Calculated properties

r2SCAN run on Ti₁₆Ge₅N₁₂ (No. 187) finished: magnetic moment per atom = 0.00 μB per atom
r2SCAN run on ordered BaGe₀.₅Si₁.₅ (No. 62) finished: K_0 = 33 GPa
r2SCAN run on AlAgLiBS₄ (No. 82) finished: rigidity modulus = 28 GPa, E = 75 GPa
HSE06 run on HfK₂O₃ (No. 71) finished: calculated band-gap energy = 4.62 eV
r2SCAN run on double perovskite TaAlCa₂O₆ finished: atomic volume = 11.1 Å³/atom
r2SCAN+U run on SnFe₆Rb₆Si₁₇O₄₈ (No. 1) finished: E(lowest non-FM order) − E(FM) = -7 meV per magnetic atom
r2SCAN run on Hf5MnGa3 (P63/mcm) finished: K_0 = 126 GPa
r2SCAN run on Sn₈Tl₃Rb₄CsO₁₂ (No. 146) finished: calculated band-gap energy = 2.04 eV
r2SCAN run on Pd₃Ni₁₈Ta₇ (No. 12) finished: rigidity modulus = 100 GPa, E = 263 GPa
r2SCAN+rVV10 run on Ge₂NbOF₇ (No. 7) finished: ρ_calc = 4.04 g/cm3, signed distance to the hull of all other phases (positive above) = 4 meV/atom, E_coh = 4.88 eV atom⁻¹
an optimally tuned hybrid (PBE-based, with a spin-orbit correction) run on HgF₂·H₂O (No. 14) finished: offset of the lowest direct gap above the band gap, calculated with the optimally tuned hybrid = 0.05 eV
r2SCAN+rVV10 run on BiPt₅Pd₂(301) (No. 139) finished: surface energy γ = 1.71 J/m^2
r2SCAN run on AlF₃ (No. 227) finished: rigidity modulus = 62 GPa, E = 149 GPa
HSE06 run on Ac₂O₃ (No. 137) finished: heat of formation = -3.38 eV atom⁻¹
r2SCAN run on ReV₂N₃(101̄0) (No. 187) finished: surface energy γ = 1.73 J/m^2
r2SCAN run on HfSc₆Se₈(100) (No. 225), slab: large finished: hydrogen adsorption energy calculated with the r²SCAN functional = -0.34 eV